Calculated properties

- monoclinic ZrO₂, scandium on the zirconium site, charge 0, spin 1/2, about C1 symmetry, nucleus: Zr with 7 O at 2.04 to 2.24 Å, 2.17 Å from the atom with the most spin: HSE (remark: a lower, rearranged state exists; the isotropic part is numerically unsure by about 3 MHz; the isotropic part lacks core polarization) principal ⁹¹Zr hyperfine value (smallest in size) 10.3 MHz, principal ⁹¹Zr hyperfine value (middle in size) 11.1 MHz, principal ⁹¹Zr hyperfine value (largest in size) 12.5 MHz